Q: What does transition-state theory on optB88-vdW//r2SCAN+rVV10 give for the reaction O-[C5H13O2Si]* + Ru(EtCp)2 → O-Ru(EtCp)* + [C5H13O2Si]EtCp (Ru(EtCp)2 = bis(ethylcyclopentadienyl)ruthenium) at a full inhibitor layer of trimethoxy(propyl)silane (bound by Si(nPr)(OMe)3 + H* → SiC5H13O2* + CH4O; 2.8 per nm²), less one molecule per cell, on OH-terminated amorphous SiO2 (4.1 OH nm⁻²) (1.45 nm² surface unit cell, gas-phase pressure of 10 Pa) (remark: not checked against measurements; from a constrained structure, not a true saddle; one patch of a glass that a learned potential made; the slab has a lower form; with estimated vibrations)?
A: The lg(k/s⁻¹) for the reaction starting from the adsorbed state, 250 °C is -38.3.